DFT results

The reaction In(CH3)2* → InCH3* + CH3* (decomposition of an adsorbed fragment; the group's CH3 moves to a surface In atom that is three or more bonds from its site, and its In atom bonds to a surface In atom that is bonded to its site) at two bonded surface atoms (In-CH3 and As-In(CH3)2) on otherwise clean InAs(110) (1.57 nm² cell) was studied in r2SCAN+rVV10, where its r(C-In), bond formed, in the product geometry equals 2.19 Å and its In-In distance in the product between the atoms that were meant to bond equals 3.44 Å.